## fluorinated (0001)-oriented alpha-phase Al2O3, fluorine areal density 15.3×10¹⁴ cm⁻², reaction Al* + 3 F* + 3 HNMe2(g) → Al vacancy + Al(NMe2)3(g) + 3 HF(g) at a top Al atom (originally bonded to 3 O and 3 F), 1.37 nm² surface cell
ωB97M-V//r2SCAN+rVV10 results
remark: r2SCAN+rVV10 missed its lab check on which materials etch; the last uptake includes an O atom's return to its site
overall reaction energy per atom removed: 7.75 eV

## Ge-doped m-ZrO2 (P21/c, 6.25% of cation sites) with layer-by-layer dopant filling of adjacent cation planes normal to the polar phase's c axis, relaxed lattice, Zr30Ge2O64 simulation cell
LDA results
remark: not checked against measurements
mean optical dielectric constant: 5.26

## Hf5Pd9P7 (Amm2), r2SCAN structure, axes a < c < b
r2SCAN + spin-orbit coupling + Boltzmann transport with a constant mean free path results
remark: the same calculation in r2SCAN missed its lab check; so anisotropic that a polycrystal's value can lie far from the mean
apparent carrier concentration from the magnitude of the mean Hall coefficient at 295 K: 1.13 ×10²² cm⁻³
Hall-effect mobility at 295 K per nm of carrier mean free path: 0.957 cm²/Vs

## W (Im-3m), Sc on W's site at the 1/2⟨111⟩ edge dislocation, Burgers vector 1/2⟨111⟩, line along ⟨112⟩, glide plane (110), one defect per 7.7 Å of line
GGA-PBEsol results
remark: the same calculation in r2SCAN missed its lab check
binding energy to the dislocation (positive = attractive): 1.00 eV

## gaseous tris(ethylcyclopentadienyl)yttrium (Y(EtCp)3), Y atom (bonded to 15 C), free molecule
RPBE ΔSCF on r2SCAN+rVV10 geometries results
remark: its lab check passed, but lacked some of these elements; its calibration, in a metal, may not carry over; less sure for a transition metal in a compound
Y 3d5/2 binding energy (referenced to the vacuum level, calibrated to one measured line): 162.16 eV

## clean (110) facet of rutile-structured TiO2, etch step *TiBr + HBr(g) → *TiBr-Br + H (on 1 O) (HBr splitting its H-Br bond; once the site has reacted with 1 HBr), 1.15 nm² surface cell
ωB97M-V//r2SCAN+rVV10 results
remark: not checked against measurements; other bonds change too; sensitive to the slab's thickness; the product isn't quite the equation's
reaction energy from the separated reactants to the product: -0.49 eV

## the reaction H2* + Cl* → HCl* + H* on Al/Rh-terminated RhAl(110)
rev-vdW-DF2 results
remark: this method missed its lab check
reaction barrier referenced to the separately adsorbed reactants: 1.32 eV

## GeAsSe (Pnna), interstitial Cr (Cr_i)
DD-RSH-CAM results
remark: this charge state isn't settled
shortest Cr–Se separation, defect charge +2: 2.61 Å
shortest Cr–Se separation, defect charge +1: 2.56 Å
shortest Cr–Se separation, defect charge 0: 2.58 Å
shortest Cr–Se separation, defect charge -2: 2.51 Å

## AlN (aluminum nitride), substitutional Ca on the Al site (Ca_Al), lowest-energy configuration for each charge state
r²SCAN results
remark: not checked against measurements
ε(0/−) − E_v: 0.60 eV
dε(0/-1)/dP, referenced to the VBM: 3 meV/GPa
pressure coefficient of E_C − ε(0/-1): 39 meV/GPa

## silicon dangling bond with one germanium and two silicon neighbors close to the interface of nitrided SiO2 on Si0.75Ge0.25(110) coherently strained to silicon, 0.6 Å into the Si0.75Ge0.25 from interface 1, total charge 0, reaction: Si• + H2 → Si-H + H
HSE results
remark: one path at one site in one model; the released atom ends up bonded, not free; an end point may not be fully relaxed; more than one step, with one saddle converged; this method missed its lab check
forward energy barrier: 0.97 eV

## the reaction CH3C(O)2CHC(CH2)O* + O* → CH3C(O)2CHC(CH)O* + OH* on Ru(10-11)
rev-vdW-DF2 results
remark: close to its periodic image, so may depend on the cell's size
C-H bond length in the transition state (breaking bond): 1.45 Å
r(H···O) of the newly forming bond in the transition structure: 1.27 Å
magnitude of the imaginary frequency at the transition state in the rigid-slab approximation: 1587 1/cm
q_Bader(ads) at the TS: -2.35 e
E_ZPE(TS) − E_ZPE(IS): -0.16 eV

## NbAl3 (I4/mmm), (103) surface, outer planes as cut: Al/Al/Al/Nb at depths of 0.0/0.6/1.2/1.7 Å, axes: 3.8 × 3.8 × 8.6 Å
rev-vdW-DF2 results
remark: not checked against measurements
workfunction: 3.97 eV

## ZrO2 in the tetragonal P42/nmc structure with Al replacing 6.25% of the cations, charge-balanced by vacancies on 1.56% of the O sites, polar-phase (111) in-plane lattice, ε_∥ = +1%, this phase in its lowest-energy epitaxial orientation, single quasirandom Zr30Al2O63 supercell
r2SCAN+rVV10 results
effective CN of Al: 4.0
mean bond length around Al: 1.835 Å
effective CN of Zr: 6.3
mean bond length around Zr: 2.141 Å
effective CN of O: 3.0
mean bond length around O: 2.112 Å

## bare Ir(111), Hf atom (in C6H18HfN3; bonded to 3 N, and to 3 Ir of the surface) of the adsorbed product of the step Hf(NMe2)4 → Hf(NMe2)3* + NMe2*, coverage 0.98 per nm²
r2SCAN ΔSCF on r2SCAN+rVV10 geometries results
remark: its lab check passed, but had no case like this; its calibration, in a metal, may not carry over; the product may have lower forms; less sure for a transition metal in a compound
Hf 4f7/2 XPS peak position on a Fermi-referenced binding-energy scale calibrated with one measured line: 15.03 eV

## W2Cl10 crystal, molecular crystal, P-1, Z = 1 per primitive cell, hypothetical packing taken from the Mo analogue
r2SCAN-D4//rev-vdW-DF2 results
remark: the same calculation in rev-vdW-DF2 missed its lab check on differences between like compounds; melting and decomposition are ignored; the crystal's vibrations may need more k-points; the crystal's electronic state is unsure
log10 vapour pressure (Pa) at 25 °C: 0.0
log10 vapour pressure (Pa) at 75 °C: 2.2
log10 vapour pressure (Pa) at 125 °C: 3.8
log10 vapour pressure (Pa) at 175 °C: 5.1
sublimation point at 1 Torr: 346 K

## SiH3CH3* fragmentation step giving CH3* + SiH3* on an Cu(111) slab
rev-vdW-DF2 results
remark: a lower path, on which other bonds change too, may exist
C-Si bond length in the transition state (breaking bond): 2.61 Å
magnitude of the imaginary frequency at the transition state in the rigid-slab approximation: 327 1/cm
q_Bader(ads) at the TS: -0.18 e
E_ZPE(TS) − E_ZPE(IS): -0.09 eV